DFT results

Formula  Space group  Theory  ΔHf [eV per atom]
Pb2HgSe3  R3m  r2SCAN+rVV10  -0.49